[r2SCAN+rVV10] gold(III) bromide [P2_1/c]: net spin moment = 0.00 μ_B/atom
[r2SCAN+rVV10] Ga(NH2)F2 [Cmcm]: density ρ = 3.71 g/cm3, energy relative to competing phases = 5 meV/atom, energy of cohesion = 4.00 eV/atom